Computed values

CoNiPt2 (P-6m2) | GGA-PBEsol | ρ 16.12 g/cc | ⟨d_NN⟩ 2.600 Å | a-axis lattice constant 2.684 Å | cell parameter along the c axis 16.78 Å | mean Pt-site bond distance (CN = 12) 2.646 Å
CuInW2S8 (C2/c, #15) | GGA-PBEsol | ρ 5.171 g/cc | ⟨d_NN⟩ 2.287 Å | a-axis lattice constant 11.48 Å | b-axis length 15.58 Å | cell parameter along the c axis 5.857 Å | lattice angle β of the conventional cell 100.2 °
Sc4AsTeSe3 (P-1, #2), P-1 atomic arrangement with 44% mixed pairs | r²SCAN | ρ 4.853 g/cc | ⟨d_NN⟩ 2.674 Å | a-axis lattice constant 6.736 Å | b-axis length 6.788 Å | cell parameter along the c axis 10.28 Å
FeCoSe (P-3m1, #164) | r²SCAN+D3(BJ) | ρ 6.642 g/cc | ⟨d_NN⟩ 2.400 Å | a-axis lattice constant 4.016 Å | cell parameter along the c axis 6.936 Å | mean Co-site bond distance (CN = 10) 2.550 Å
AlTe (Fm-3m, #225) | GGA-PBEsol | ρ 5.299 g/cc | ⟨d_NN⟩ 2.893 Å | a-axis lattice constant 5.787 Å | mean Al-site bond distance (CN = 6) 2.893 Å
ZnSnO3 (R32, #155) | r²SCAN | ρ 6.779 g/cc | ⟨d_NN⟩ 2.026 Å | a-axis lattice constant 5.264 Å | cell parameter along the c axis 14.22 Å | mean Sn-site bond distance (CN = 6) 2.082 Å
Rb2GeBr3Cl2I (P1, #1), Cm atomic arrangement with 40% mixed pairs | GGA-PBEsol | ρ 3.959 g/cc | ⟨d_NN⟩ 2.715 Å
InAl5NSb5 (P3m1, #156) | r²SCAN | ρ 4.454 g/cc | ⟨d_NN⟩ 2.503 Å | a-axis lattice constant 4.249 Å | cell parameter along the c axis 20.81 Å | mean N-site bond distance (CN = 4) 2.327 Å